According to DFT (r2SCAN), CrGa2InS6 (C2/c) (at T = 300 K) has a lattice thermal conductivity within one 100 nm grain (a) of 1.1 W/(m K), a lattice thermal conductivity within one 100 nm grain (b) of 1.1 W/(m K) and a lattice thermal conductivity within one 100 nm grain (c) of 1.5 W/(m K).
At the DFT (r2SCAN) level, TiZnTeO6 (P-31c) (at T = 600 K) shows a lattice thermal conductivity within one 100 nm grain (a) of 1.8 W/(m K), a lattice thermal conductivity within one 100 nm grain (b) of 1.8 W/(m K) and a lattice thermal conductivity within one 100 nm grain (c) of 1.5 W/(m K).
According to r2SCAN+U, SrW2O6 (C2/m) (at 300 K) has a lattice thermal conductivity within one 100 nm grain (a) of 3.8 W/(m K), a lattice thermal conductivity within one 100 nm grain (b) of 4.4 W/(m K) and a lattice thermal conductivity within one 100 nm grain (c) of 2.2 W/(m K).
According to r2SCAN+rVV10, Bi3LaS6 (P2_1/m) (at T = 300 K) has a lattice thermal conductivity within one 100 nm grain (a) of 0.79 W/(m K), a lattice thermal conductivity within one 100 nm grain (b) of 2.0 W/(m K) and a lattice thermal conductivity within one 100 nm grain (c) of 0.66 W/(m K).